BaIn4Te7 (space group Pmn21) was studied in r²SCAN+rVV10, where its 5p-projected electron count per Ba site in the occupied bands equals 6.0, its centroid of the occupied Ba 5p PDOS (E_VBM = 0) equals -13.73 eV, its 5s-projected electron count per In site in the occupied bands equals 1.1, its centroid of the occupied In 5s PDOS (E_VBM = 0) equals -5.88 eV, its 5p-projected electron count per In site in the occupied bands equals 1.8 and its 5s-projected electron count per Te site in the occupied bands equals 1.7.
Within r2SCAN, Mn2Pd8Sn (space group C2/m, No. 12) is found to have a 5p-projected electron count per Sn site in the occupied bands of 2.5 and a tin 5p band centre (filled states only, Fermi level at zero) of -4.13 eV.
Within r2SCAN, Ba2PdGa3 (space group Pmm2, No. 25) is found to have a 4p-projected electron count per Ga site in the occupied bands of 2.5 and a gallium 4p band centre (filled states only, Fermi level at zero) of -1.98 eV.
Ba2NiPdZn6 (space group Fm-3m) was studied in r2SCAN, where its 3d-projected electron count per Zn site in the occupied bands equals 10 and its zinc 3d band centre (filled states only, Fermi level at zero) equals -7.31 eV.
PdCuAs (space group I4mm, No. 107) was studied in r2SCAN, where its 4d-projected electron count per Pd site in the occupied bands equals 9.3, its palladium 4d band centre (filled states only, Fermi level at zero) equals -3.42 eV, its 3d-projected electron count per Cu site in the occupied bands equals 9.7, its copper 3d band centre (filled states only, Fermi level at zero) equals -2.90 eV, its 4s-projected electron count per As site in the occupied bands equals 1.8 and its arsenic 4s band centre (filled states only, Fermi level at zero) equals -11.23 eV.
Within r²SCAN+rVV10, Pd4Te3Br4 (space group P-1) is found to have a 4p-projected electron count per Br site in the occupied bands of 5.4 and a centroid of the occupied Br 4p PDOS (E_VBM = 0) of -2.74 eV.
Within r²SCAN+rVV10, C8H2ClIN2S2Se2 (space group Pc, No. 7) is found to have a 4p-projected electron count per Se site in the occupied bands of 3.7, a centroid of the occupied Se 4p PDOS (E_VBM = 0) of -4.23 eV, a 3p-projected electron count per S site in the occupied bands of 3.8, a centroid of the occupied S 3p PDOS (E_VBM = 0) of -4.98 eV, a 5p-projected electron count per I site in the occupied bands of 4.8 and a centroid of the occupied I 5p PDOS (E_VBM = 0) of -3.39 eV.
CsRbAu2 (space group Amm2, No. 38) was studied in r2SCAN, where its 5p-projected electron count per Cs site in the occupied bands equals 6.0, its centroid of the occupied Cs 5p PDOS (E_VBM = 0) equals -9.49 eV, its 4p-projected electron count per Rb site in the occupied bands equals 6.0, its centroid of the occupied Rb 4p PDOS (E_VBM = 0) equals -12.20 eV, its 5d-projected electron count per Au site in the occupied bands equals 9.9 and its centroid of the occupied Au 5d PDOS (E_VBM = 0) equals -3.21 eV.
Zr3Ir2CuZn2Al (space group Amm2) was studied in r2SCAN, where its 3d-projected electron count per Zn site in the occupied bands equals 9.9, its zinc 3d band centre (filled states only, Fermi level at zero) equals -7.21 eV, its 3p-projected electron count per Al site in the occupied bands equals 2.5 and its aluminum 3p band centre (filled states only, Fermi level at zero) equals -3.11 eV.
Ag2SiF7 (space group C2/c, No. 15) was studied in r²SCAN+rVV10, where its 4d-projected electron count per Ag site in the occupied bands equals 9.6, its centroid of the occupied Ag 4d PDOS (E_VBM = 0) equals -1.75 eV, its 3p-projected electron count per Si site in the occupied bands equals 0.6, its centroid of the occupied Si 3p PDOS (E_VBM = 0) equals -5.58 eV, its 2p-projected electron count per F site in the occupied bands equals 5.6 and its centroid of the occupied F 2p PDOS (E_VBM = 0) equals -3.35 eV.
Within r2SCAN, BaTa(BF4)F6 (space group P2/c) is found to have a 2p-projected electron count per F site in the occupied bands of 5.6 and a centroid of the occupied F 2p PDOS (E_VBM = 0) of -1.63 eV.
Within r2SCAN, Ca2RhPdSn4 (space group Amm2, No. 38) is found to have a 5p-projected electron count per Sn site in the occupied bands of 3.0 and a tin 5p band centre (filled states only, Fermi level at zero) of -3.06 eV.
Within r2SCAN, Ru2SbTe3 (space group Pm, No. 6) is found to have a 5s-projected electron count per Te site in the occupied bands of 1.8, a tellurium 5s band centre (filled states only, Fermi level at zero) of -11.87 eV, a 5p-projected electron count per Te site in the occupied bands of 4.0 and a tellurium 5p band centre (filled states only, Fermi level at zero) of -3.72 eV.
Within r2SCAN, Ba4Ti3O10 (space group Fmm2) is found to have a 5p-projected electron count per Ba site in the occupied bands of 5.9, a centroid of the occupied Ba 5p PDOS (E_VBM = 0) of -10.34 eV, a 3d-projected electron count per Ti site in the occupied bands of 2.0, a centroid of the occupied Ti 3d PDOS (E_VBM = 0) of -2.78 eV, a 2p-projected electron count per O site in the occupied bands of 5.1 and a centroid of the occupied O 2p PDOS (E_VBM = 0) of -1.86 eV.
Within r2SCAN, Zr7Ir3 (space group P63mc, No. 186) is found to have a 4d-projected electron count per Zr site in the occupied bands of 3.0, a zirconium 4d band centre (filled states only, Fermi level at zero) of -2.00 eV, a 5d-projected electron count per Ir site in the occupied bands of 7.9 and an iridium 5d band centre (filled states only, Fermi level at zero) of -3.38 eV.
AgSnSe (space group P21/c, No. 14) was studied in r²SCAN+rVV10, where its 4d-projected electron count per Ag site in the occupied bands equals 9.8, its silver 4d band centre (filled states only, Fermi level at zero) equals -4.92 eV, its 5s-projected electron count per Sn site in the occupied bands equals 1.7, its tin 5s band centre (filled states only, Fermi level at zero) equals -7.00 eV, its 5p-projected electron count per Sn site in the occupied bands equals 2.3 and its tin 5p band centre (filled states only, Fermi level at zero) equals -3.73 eV.
Within r2SCAN, Ru3Si (space group P4/mmm, No. 123) is found to have a 4d-projected electron count per Ru site in the occupied bands of 7.3, a ruthenium 4d band centre (filled states only, Fermi level at zero) of -3.14 eV, a 3p-projected electron count per Si site in the occupied bands of 2.6 and a silicon 3p band centre (filled states only, Fermi level at zero) of -5.28 eV.
Within r2SCAN, NaCm(CO3)2 (space group Pmc21, No. 26) is found to have a 2p-projected electron count per O site in the occupied bands of 4.7 and a centroid of the occupied O 2p PDOS (E_VBM = 0) of -3.47 eV.
Within r2SCAN, Ni3AsS (space group Pmc21) is found to have a 3p-projected electron count per S site in the occupied bands of 4.6 and a sulfur 3p band centre (filled states only, Fermi level at zero) of -5.46 eV.
Ca2LaGeS4Cl3 (space group Cmc21, No. 36) was studied in r2SCAN, where its 5d-projected electron count per La site in the occupied bands equals 1.6, its 4f-projected electron count per La site in the occupied bands equals 0.2, its centroid of the occupied La 4f PDOS (E_VBM = 0) equals -1.59 eV, its 4s-projected electron count per Ge site in the occupied bands equals 1.2, its centroid of the occupied Ge 4s PDOS (E_VBM = 0) equals -9.39 eV and its 4p-projected electron count per Ge site in the occupied bands equals 2.2.
C9H12O4 (space group P-1) was studied in r²SCAN+rVV10, where its 2p-projected electron count per C site in the occupied bands equals 2.7, its centroid of the occupied C 2p PDOS (E_VBM = 0) equals -4.79 eV, its 1s-projected electron count per H site in the occupied bands equals 0.7, its centroid of the occupied H 1s PDOS (E_VBM = 0) equals -5.29 eV, its 2p-projected electron count per O site in the occupied bands equals 4.6 and its centroid of the occupied O 2p PDOS (E_VBM = 0) equals -4.74 eV.
Ca2ZnSnO5 (space group Cmc21, No. 36) was studied in r2SCAN, where its 2p-projected electron count per O site in the occupied bands equals 5.2 and its centroid of the occupied O 2p PDOS (E_VBM = 0) equals -2.05 eV.
C17H12ClN3O5 (space group P-1, No. 2) was studied in r²SCAN+rVV10, where its 2p-projected electron count per N site in the occupied bands equals 3.0, its centroid of the occupied N 2p PDOS (E_VBM = 0) equals -5.54 eV, its 3p-projected electron count per Cl site in the occupied bands equals 5.1 and its centroid of the occupied Cl 3p PDOS (E_VBM = 0) equals -3.07 eV.
Within r²SCAN+rVV10, Rb2AuIBr6 (space group P21/c, No. 14) is found to have a 4p-projected electron count per Rb site in the occupied bands of 6.0, a centroid of the occupied Rb 4p PDOS (E_VBM = 0) of -9.56 eV, a 5d-projected electron count per Au site in the occupied bands of 9.2, a centroid of the occupied Au 5d PDOS (E_VBM = 0) of -4.01 eV, a 5p-projected electron count per I site in the occupied bands of 4.9 and a centroid of the occupied I 5p PDOS (E_VBM = 0) of -1.63 eV.
Within r2SCAN, MgPd3Au2 (space group Cmmm) is found to have a 4d-projected electron count per Pd site in the occupied bands of 9.5, a palladium 4d band centre (filled states only, Fermi level at zero) of -2.28 eV, a 5d-projected electron count per Au site in the occupied bands of 9.7 and a gold 5d band centre (filled states only, Fermi level at zero) of -4.05 eV.
Yb2AlGe3 (space group Pnma) was studied in r2SCAN, where its 4s-projected electron count per Ge site in the occupied bands equals 1.2, its germanium 4s band centre (filled states only, Fermi level at zero) equals -8.61 eV, its 4p-projected electron count per Ge site in the occupied bands equals 2.8 and its germanium 4p band centre (filled states only, Fermi level at zero) equals -2.80 eV.
Ca2MgPt4Zn3 (space group P-4m2) was studied in r2SCAN, where its 5d-projected electron count per Pt site in the occupied bands equals 9.4, its platinum 5d band centre (filled states only, Fermi level at zero) equals -3.14 eV, its 3d-projected electron count per Zn site in the occupied bands equals 10 and its zinc 3d band centre (filled states only, Fermi level at zero) equals -7.25 eV.
GdCo2In (space group Pmma, No. 51) was studied in r2SCAN, where its 5s-projected electron count per In site in the occupied bands equals 1.2, its indium 5s band centre (filled states only, Fermi level at zero) equals -6.10 eV, its 5p-projected electron count per In site in the occupied bands equals 2.3 and its indium 5p band centre (filled states only, Fermi level at zero) equals -2.65 eV.
Within r²SCAN+U, BaMn2(PO4)2 (space group R-3, No. 148) is found to have a 2p-projected electron count per O site in the occupied bands of 5.1 and a centroid of the occupied O 2p PDOS (E_VBM = 0) of -3.62 eV.
Tl2HgAuCl6 (space group C2/m, No. 12) was studied in r²SCAN+rVV10, where its 6s-projected electron count per Tl site in the occupied bands equals 2.0, its centroid of the occupied Tl 6s PDOS (E_VBM = 0) equals -3.96 eV, its 6p-projected electron count per Tl site in the occupied bands equals 0.7, its 5d-projected electron count per Hg site in the occupied bands equals 9.9, its centroid of the occupied Hg 5d PDOS (E_VBM = 0) equals -6.91 eV and its 5d-projected electron count per Au site in the occupied bands equals 9.3.
Ba6Au5Ge (space group Cmmm, No. 65) was studied in r2SCAN, where its 4p-projected electron count per Ge site in the occupied bands equals 4.1 and its germanium 4p band centre (filled states only, Fermi level at zero) equals -1.02 eV.
C16H9NO6 (space group Pc) was studied in r²SCAN+rVV10, where its 2p-projected electron count per C site in the occupied bands equals 2.6, its centroid of the occupied C 2p PDOS (E_VBM = 0) equals -5.21 eV, its 1s-projected electron count per H site in the occupied bands equals 0.7, its centroid of the occupied H 1s PDOS (E_VBM = 0) equals -6.15 eV, its 2p-projected electron count per O site in the occupied bands equals 4.4 and its centroid of the occupied O 2p PDOS (E_VBM = 0) equals -4.32 eV.